Q: What does r²SCAN give for Sc₃Pt₄Zn (space group #123)?
A: The incompressibility is 159 GPa.